DFT-PBEsol gives Ba₃Pd₂Cd₂ (space group No. 71) an electronic density of states near the Fermi level (within about 0.2 eV) of 0.533 states/eV per atom. DFT-HSE06 predicts that hexagonal Ni₃Sn (under 4 GPa pressure) has an electronic density of states near the Fermi level (within about 0.2 eV) of 0.301 states/eV per atom. Experiment gives URhAl (P-62m) an ordered moment of 0.94 μB (ZrNiAl type, for U, polarized neutron diffraction). TM gives URhAl (space group No. 189) an electronic density of states near the Fermi level (within about 0.2 eV) of 1.225 states/eV per atom, a degree of spin polarisation around EF of 41.77 % and a largest atomic spin magnetic moment of 1.894 μB. BEEF-vdW predicts that Pt6InGe (space group Fmmm) has an electronic density of states near the Fermi level (within about 0.2 eV) of 0.687 states/eV per atom. mBEEF predicts that ScRuC2 (space group P4/nmm) has an electronic density of states near the Fermi level (within about 0.2 eV) of 0.519 states/eV per atom. r²SCAN-L predicts that Co2Pt (space group P-3m1) has an electronic density of states near the Fermi level (within about 0.2 eV) of 0.832 states/eV per atom, a mean magnitude of the group velocity on the Fermi surface of 4.002 10⁵ m/s, a degree of spin polarisation around EF of -61.23 % and a largest atomic spin magnetic moment of 1.848 μB. DFT (LDA) predicts that Cu2RhAl3 (space group P4/mmm) has an electronic density of states near the Fermi level (within about 0.2 eV) of 0.358 states/eV per atom. DFT-PBEsol gives Ta₂Ru₄NiRh (space group No. 123) an electronic density of states near the Fermi level (within about 0.2 eV) of 0.945 states/eV per atom. DFT-r2SCAN gives Nb2MoAl (space group Fm-3m) an electronic density of states near the Fermi level (within about 0.2 eV) of 1.028 states/eV per atom, a mean magnitude of the group velocity on the Fermi surface of 3.152 10⁵ m/s, an elastic stiffness coefficient c11 of 175.6 GPa, an elastic stiffness coefficient c12 of 191.9 GPa and an elastic stiffness coefficient c44 of 74.98 GPa. DFT (LDA) gives PtZr (space group No. 221) an electronic density of states near the Fermi level (within about 0.2 eV) of 1.049 states/eV per atom and a mean magnitude of the group velocity on the Fermi surface of 5.420 10⁵ m/s. M11-L predicts that Ge₂Si₅C (space group No. 156) (under 3 GPa pressure) has an electronic density of states near the Fermi level (within about 0.2 eV) of 0.054 states/eV per atom. DFT-PBEsol predicts that Ca2NiCd3Ga4 (space group P-4m2) (on the lattice of Ca2NiAu3Ga4) (remark: doubtful) has an electronic density of states near the Fermi level (within about 0.2 eV) of 0.493 states/eV per atom.